Within HSE, Ru4V3Zn(11-20) surface (R-3m, No. 166) (8.4 Å thick film) (remark: doubtful: it includes the strain energy of another functional's geometry) is found to have a surface energy γ of 2.75 J m-2.